Simulation summary

compound, space group, case, theory, remark, result
C, Fd-3m, "As_C-Mg_C complex, charge 0, spin 1/2, about C3v symmetry, nucleus: C with 4 C at 1.53 to 1.54 Å, 6.1 Å from the atom with the most spin, mean of 3 alike", PBEsol on HSE06 geometries, -, isotropic ¹³C hyperfine coupling constant 7.91 MHz; dipolar ¹³C hyperfine coupling constant T (A∥ = a_iso + 2T) 0.78 MHz; net unpaired spin inside the atomic Voronoi polyhedron 0.006 electrons
a free-standing (101) film of 5 cation layers cut from tetragonal (P42/nmc) Hf0.5Zr0.5O2, -, "indexed on a 3.6 × 3.6 × 5.2 Å cell, Hf and Zr in alternate planes, with 3 NH3 taken up on each face per 45 Å² cell", r2SCAN+rVV10, not checked against measurements; it may have no barrier to the lower form; sensitive to the arrangement of H; only metastable, mean q_Bader of NH3 bound to 1 cation (face with higher E_vac) 0.03 e
a-InGaZnO4 (6.9 OH/nm²), -, "reaction O-SnCl3* + H2O → O-SnCl2(OH)* + HCl (co-reactant's ligand exchange; following O-H* + SnCl4 → O-SnCl3* + HCl; the grafted Sn is bonded to one O and one OH of the surface), 1.16 nm² cell", r2SCAN+rVV10, not checked against measurements; includes a rearrangement of the surface; one patch of a glass that a learned potential made; other bonds change too, E_ads before reaction (negative = bound) -1.04 eV
gaseous SiF3(NHtBu), -, name: (tert-butylamino)trifluorosilane, binary-encounter-Bethe (BEB) theory on G0W0 levels//ωB97X-D3(BJ), not checked against measurements, 12 eV total electron ionisation (EI) cross-section 0.193 Å²; 15 eV total electron ionisation (EI) cross-section 1.14 Å²; 20 eV total electron ionisation (EI) cross-section 4.57 Å²; 30 eV total electron ionisation (EI) cross-section 10.7 Å²; 50 eV total electron ionisation (EI) cross-section 16.5 Å²; 70 eV total electron ionisation (EI) cross-section 18.3 Å²
InAlP2 (P-4m2) with Si on 6.25% of the Al sites (6.8×10²⁰ cm⁻³), -, "ordered alloy, periodic array of neutral dopants, at the undoped r2SCAN lattice, no spin-orbit coupling", TASK on r2SCAN geometries, not checked against measurements, εF − εc for rigid undoped-host bands at matched electron concentration 0.159 eV; Fermi-level density of states N(EF) for the same number of electrons in rigid host bands 4.7e+21 per eV per cm³
reaction Ti(CH3)2(NH3)Cp2* → Ti(CH3)(NH3)Cp2* + CH3* on N/Ti-terminated TiN(100), -, -, r2SCAN+rVV10//rev-vdW-DF2, this method puts whole depositions too far uphill, ΔE_rxn (species adsorbed separately) -0.42 eV
F-covered Ge(001)-2×1, -, "reaction H2(g) + F* → H* + HF(g) (exchange with a surface group; the two bonds swap partners) at a surface Ge atom, 2.56 nm² cell", transition-state theory on RPBE//r2SCAN+rVV10, not checked against measurements, "log₁₀ of the rate of crossing the barrier from the gas, per free site, in s⁻¹, at p = 1 Torr and T = 300 °C -10.3; log₁₀ of the rate of crossing the barrier from the gas, per free site, in s⁻¹, at p = 1 Torr and T = 400 °C -8.2; log₁₀ of the rate of crossing the barrier from the gas, per free site, in s⁻¹, at p = 1 Torr and T = 500 °C -6.6"
Si2 Ta1, P6_222, "freestanding nanowire (growth direction [0001], diameter 1 nm), 36 atoms per repeat, as Ta12Si24", r2SCAN, partly reconstructed from the ideal cut, mean bond-length relaxation (d_relaxed − d_ideal)/d_ideal from the ideal cut 2.7 %; greatest width of the nanowire between atomic centres 9.3 Å
amorphous In-Ga mixed oxide with a molar In-to-Ga ratio of 1:2, -, "24 In atoms, defect-free, quenched sample 6", r2SCAN, not checked against measurements; a learned potential made the glass, "initial-state contribution to the indium 1s binding-energy shift, averaged over the 9 atoms bonded to 5 O and referenced to the average of all indium atoms 0.21 eV; initial-state contribution to the indium 1s binding-energy shift, averaged over the 14 atoms bonded to 6 O and referenced to the average of all indium atoms -0.13 eV"
hexagonal GaN, -, "Cd_Ga-Si_Ga complex, charge +1, spin 1/2, about C1 symmetry, nucleus: Ga with 4 N at 1.92 to 1.99 Å, 1.95 Å from the atom with the most spin", PBEsol on HSE06 geometries, -, ⁶⁹Ga nuclear quadrupole coupling eQV_zz/h -14.1 MHz; net unpaired spin inside the atomic Voronoi polyhedron 0.000 electrons
zinc-blende GaP, F-43m, "Si_Ga-Si_Ga complex, charge +1, spin 1/2, about C2v symmetry, nucleus: Ga with 4 P at 2.36 to 2.37 Å, 6.69 Å from the atom with the most spin, mean of 2 alike", DD-PBE0 on HSE06 geometries, the isotropic part lacks core polarization, ⁶⁹Ga isotropic hyperfine coupling 10.1 MHz; axial hyperfine coupling constant b of ⁶⁹Ga (with A∥ = a + 2b) 0.19 MHz
gas-phase ligand exchange Sc(acac)3 + AlH3 → ScH(acac)2 + AlH2(acac), -, acac: acetylacetonate, ωB97X-D3(BJ), -, length of the reacting Sc–O bond in the first reactant 2.09 Å; Mayer bond order of the reacting Sc-O bond in the first reactant 0.92; first reactant's Hirshfeld charge on scandium 0.54 e; length of the reacting Al–H bond in the second reactant 1.59 Å; MBO of the reacting Al–H bond in reactant 2 0.95; aluminum partial charge in reactant 2 (Hirshfeld scheme) 0.49 e
low-cristobalite SiO2(101) (single-silanol coverage: 4.9 nm⁻²), -, "band of the C-H stretch of CH3 bonded to N (the lower in wavenumber of 2 such; 4 modes per cell) at the reacting site after the step O-SiMe3* + Sn(NMe2)4 → O-Sn(NMe2)3* + SiMe3(NMe2) (earlier: SiMe3(NMe2) binds at O-H and loses NMe2 as HNMe2), 1.6 nm² cell", PBEsol, the product may have lower forms, mean bond length ⟨r⟩ of the stretching bonds 1.111 Å
one Si atom on free-standing monolayer h-BN with a single B vacancy whose 3 rim atoms are replaced by O, -, -, RPBE-D3(0) on r2SCAN+rVV10 geometries, "r2SCAN+rVV10 missed the one such barrier measured; bonds of the sheet break open; partly strain, at r2SCAN+rVV10's lattice constant", "energy of the penetration transition state with respect to the isolated atom 1.29 eV; energy at the transition state for passing through, with respect to adsorption on the pristine sheet 1.95 eV"
IrO2, P42/mnm, "B trapped at a vacancy of Ir, B next to 3 O, including the vacancy's formation, B taken from B2H6 with release of H2, removed Ir referred to the pure element", r2SCAN+rVV10 on rescaled r2SCAN geometries, not checked against measurements, solution energy E_sol excluding zero-point energy -1.42 eV; solution energy E_sol with r²SCAN ZPE -1.71 eV
amorphous In-Ga oxide (In:Ga = 1:1), -, "In atom (bonded to 5 O; 3.96 Å from the defect) at interstitial H (charge -1; as H on metal; nearest metals Ga at 1.7 Å, In at 1.9 Å, Ga at 2.9 Å, Ga at 3.0 Å and In at 3.5 Å)", HSE06 on r2SCAN geometries, "such values missed their lab check, which had only other elements; a learned potential made the glass; usually not the lowest form at this charge", ¹¹⁵In quadrupolar coupling constant C_Q 303 MHz